{"formula": "bare Mo(110) surface versus an amorphous Si3N4 surface with 4.3 NH2 per nm² and 4.3 NH per nm²", "case": "initial uptake of MoCl5 after the inhibitor trimethoxy(phenyl)silane (100 Pa; a layer with a one-molecule gap in each cell wherever it stays), at 10 Pa precursor", "xc": "transition-state theory on rev-vdW-DF2//r2SCAN+rVV10 (no better than guessing on published processes)", "remark": "this method missed its lab check on sticking probabilities; first steps on ideal surfaces, not a film's selectivity; one patch of a glass that a learned potential made; the slab has a lower form; this approach missed its lab check on selectivity; uptake on Mo(110) may be too high; uptake on Si3N4 may be too high", "log10 of the uptake selectivity for Mo(110) over Si3N4 (ratio of rates) at 250 °C": 0.0, "log10 of the uptake selectivity for Mo(110) over Si3N4 (ratio of rates) at 400 °C": 0.5}